Relaxed structures from a DFT study of GeTe (R3m); polar rhombohedral structure, in biaxial tension in (11-20)

They can include metastable forms, forms that only their symmetry keeps from distorting, and reference structures, such as a clean host or a free molecule. Many lattices were held, and may come from another functional.

The crystal (GeTe), relaxed in r2SCAN with its biaxial tensile strain held at 0.8% and its other strains free:
{"group": "Cm", "cell": {"a": 7.315, "b": 4.176, "c": 4.442, "beta": 123.29}, "sites": [["Ge", "2a", 0.2311, 0, 0.6939], ["Te", "2a", 0.2689, 0.5, 0.3061]]}

The crystal (GeTe), relaxed in r2SCAN with its biaxial tensile strain held at 2% and its other strains free:
{"group": "Cm", "cell": {"a": 7.402, "b": 4.157, "c": 4.495, "beta": 123.29}, "sites": [["Ge", "2a", 0.2296, 0, 0.6906], ["Te", "2a", 0.2704, 0.5, 0.3094]]}

The crystal (GeTe), relaxed in r2SCAN with its biaxial tensile strain held at 4% and its other strains free:
{"group": "Cm", "cell": {"a": 7.547, "b": 4.122, "c": 4.583, "beta": 123.29}, "sites": [["Ge", "2a", 0.2273, 0, 0.6853], ["Te", "2a", 0.2727, 0.5, 0.3147]]}

The crystal (GeTe), relaxed in r2SCAN with its biaxial tensile strain held at 6% and its other strains free:
{"group": "Cm", "cell": {"a": 7.692, "b": 4.084, "c": 4.671, "beta": 123.29}, "sites": [["Ge", "2a", 0.2256, 0, 0.6804], ["Te", "2a", 0.2744, 0.5, 0.3196]]}

The crystal (GeTe), relaxed in r2SCAN with its biaxial tensile strain held at 8% and its other strains free:
{"group": "Cm", "cell": {"a": 7.837, "b": 4.047, "c": 4.759, "beta": 123.29}, "sites": [["Ge", "2a", 0.2245, 0, 0.6756], ["Te", "2a", 0.2755, 0.5, 0.3244]]}

The crystal (GeTe), relaxed in r2SCAN with its biaxial tensile strain held at 10% and its other strains free:
{"group": "Cm", "cell": {"a": 7.982, "b": 4.012, "c": 4.847, "beta": 123.29}, "sites": [["Ge", "2a", 0.2235, 0, 0.6707], ["Te", "2a", 0.2765, 0.5, 0.3293]]}

The crystal (GeTe), relaxed in r2SCAN with its biaxial tensile strain held at 14% and its other strains free:
{"group": "Cm", "cell": {"a": 8.273, "b": 3.945, "c": 5.024, "beta": 123.29}, "sites": [["Ge", "2a", 0.2232, 0, 0.662], ["Te", "2a", 0.2768, 0.5, 0.338]]}

The crystal (GeTe), relaxed in r2SCAN with its biaxial tensile strain held at 16% and its other strains free:
{"group": "Cm", "cell": {"a": 8.418, "b": 3.914, "c": 5.112, "beta": 123.29}, "sites": [["Ge", "2a", 0.2235, 0, 0.658], ["Te", "2a", 0.2765, 0.5, 0.342]]}

The crystal (GeTe), relaxed in r2SCAN with its biaxial tensile strain held at 12% and its other strains free:
{"group": "Cm", "cell": {"a": 8.128, "b": 3.977, "c": 4.936, "beta": 123.29}, "sites": [["Ge", "2a", 0.2232, 0, 0.6664], ["Te", "2a", 0.2768, 0.5, 0.3336]]}

The crystal (GeTe), relaxed in PBEsol with its biaxial tensile strain held at 0.8% and its other strains free:
{"group": "Cm", "cell": {"a": 7.271, "b": 4.15, "c": 4.265, "beta": 124.63}, "sites": [["Ge", "2a", 0.2378, 0, 0.7142], ["Te", "2a", 0.2622, 0.5, 0.2858]]}

The crystal (GeTe), relaxed in PBEsol with its biaxial tensile strain held at 2% and its other strains free:
{"group": "Cm", "cell": {"a": 7.357, "b": 4.131, "c": 4.315, "beta": 124.63}, "sites": [["Ge", "2a", 0.2359, 0, 0.7099], ["Te", "2a", 0.2641, 0.5, 0.2901]]}

The crystal (GeTe), relaxed in PBEsol with its biaxial tensile strain held at 4% and its other strains free:
{"group": "Cm", "cell": {"a": 7.501, "b": 4.096, "c": 4.4, "beta": 124.63}, "sites": [["Ge", "2a", 0.2322, 0, 0.7033], ["Te", "2a", 0.2678, 0.5, 0.2967]]}

The crystal (GeTe), relaxed in PBEsol with its biaxial tensile strain held at 6% and its other strains free:
{"group": "Cm", "cell": {"a": 7.646, "b": 4.059, "c": 4.485, "beta": 124.63}, "sites": [["Ge", "2a", 0.2287, 0, 0.6968], ["Te", "2a", 0.2713, 0.5, 0.3032]]}

The crystal (GeTe), relaxed in PBEsol with its biaxial tensile strain held at 8% and its other strains free:
{"group": "Cm", "cell": {"a": 7.79, "b": 4.018, "c": 4.569, "beta": 124.63}, "sites": [["Ge", "2a", 0.2257, 0, 0.6905], ["Te", "2a", 0.2743, 0.5, 0.3095]]}

The crystal (GeTe), relaxed in PBEsol with its biaxial tensile strain held at 10% and its other strains free:
{"group": "Cm", "cell": {"a": 7.934, "b": 3.978, "c": 4.654, "beta": 124.63}, "sites": [["Ge", "2a", 0.2239, 0, 0.6845], ["Te", "2a", 0.2761, 0.5, 0.3155]]}

The crystal (GeTe), relaxed in PBEsol with its biaxial tensile strain held at 12% and its other strains free:
{"group": "Cm", "cell": {"a": 8.078, "b": 3.939, "c": 4.738, "beta": 124.63}, "sites": [["Ge", "2a", 0.2223, 0, 0.6785], ["Te", "2a", 0.2777, 0.5, 0.3215]]}

The crystal (GeTe), relaxed in PBEsol with its biaxial tensile strain held at 16% and its other strains free:
{"group": "Cm", "cell": {"a": 8.367, "b": 3.882, "c": 4.908, "beta": 124.63}, "sites": [["Ge", "2a", 0.2216, 0, 0.6677], ["Te", "2a", 0.2784, 0.5, 0.3323]]}

The crystal (GeTe), relaxed in PBEsol with its biaxial tensile strain held at 14% and its other strains free:
{"group": "Cm", "cell": {"a": 8.223, "b": 3.908, "c": 4.823, "beta": 124.63}, "sites": [["Ge", "2a", 0.2217, 0, 0.673], ["Te", "2a", 0.2783, 0.5, 0.327]]}

The crystal (GeTe), relaxed in PBEsol with its biaxial tensile strain held at 18% and its other strains free:
{"group": "Cm", "cell": {"a": 8.511, "b": 3.859, "c": 4.992, "beta": 124.63}, "sites": [["Ge", "2a", 0.222, 0, 0.6629], ["Te", "2a", 0.278, 0.5, 0.3371]]}

The crystal (GeTe), relaxed in RPBE with its biaxial tensile strain held at 0.8% and its other strains free:
{"group": "Cm", "cell": {"a": 7.439, "b": 4.247, "c": 4.549, "beta": 123.03}, "sites": [["Ge", "2a", 0.2301, 0, 0.6912], ["Te", "2a", 0.2699, 0.5, 0.3088]]}

The crystal (GeTe), relaxed in RPBE with its biaxial tensile strain held at 2% and its other strains free:
{"group": "Cm", "cell": {"a": 7.527, "b": 4.228, "c": 4.603, "beta": 123.03}, "sites": [["Ge", "2a", 0.2284, 0, 0.6878], ["Te", "2a", 0.2716, 0.5, 0.3122]]}

The crystal (GeTe), relaxed in RPBE with its biaxial tensile strain held at 4% and its other strains free:
{"group": "Cm", "cell": {"a": 7.675, "b": 4.193, "c": 4.693, "beta": 123.03}, "sites": [["Ge", "2a", 0.2258, 0, 0.6824], ["Te", "2a", 0.2742, 0.5, 0.3176]]}

The crystal (GeTe), relaxed in RPBE with its biaxial tensile strain held at 6% and its other strains free:
{"group": "Cm", "cell": {"a": 7.822, "b": 4.161, "c": 4.784, "beta": 123.03}, "sites": [["Ge", "2a", 0.2237, 0, 0.6769], ["Te", "2a", 0.2763, 0.5, 0.3231]]}

The crystal (GeTe), relaxed in RPBE with its biaxial tensile strain held at 8% and its other strains free:
{"group": "Cm", "cell": {"a": 7.97, "b": 4.127, "c": 4.874, "beta": 123.03}, "sites": [["Ge", "2a", 0.2222, 0, 0.6718], ["Te", "2a", 0.2778, 0.5, 0.3282]]}

The crystal (GeTe), relaxed in RPBE with its biaxial tensile strain held at 10% and its other strains free:
{"group": "Cm", "cell": {"a": 8.118, "b": 4.092, "c": 4.964, "beta": 123.03}, "sites": [["Ge", "2a", 0.2212, 0, 0.6668], ["Te", "2a", 0.2788, 0.5, 0.3332]]}

The crystal (GeTe), relaxed in RPBE with its biaxial tensile strain held at 12% and its other strains free:
{"group": "Cm", "cell": {"a": 8.265, "b": 4.062, "c": 5.054, "beta": 123.03}, "sites": [["Ge", "2a", 0.2207, 0, 0.662], ["Te", "2a", 0.2793, 0.5, 0.338]]}

The crystal (GeTe), relaxed in RPBE with its biaxial tensile strain held at 14% and its other strains free:
{"group": "Cm", "cell": {"a": 8.413, "b": 4.034, "c": 5.145, "beta": 123.03}, "sites": [["Ge", "2a", 0.2207, 0, 0.6573], ["Te", "2a", 0.2793, 0.5, 0.3427]]}

The crystal (GeTe), relaxed in RPBE with its biaxial tensile strain held at 11% and its other strains free:
{"group": "Cm", "cell": {"a": 8.191, "b": 4.077, "c": 5.009, "beta": 123.03}, "sites": [["Ge", "2a", 0.2209, 0, 0.6643], ["Te", "2a", 0.2791, 0.5, 0.3357]]}
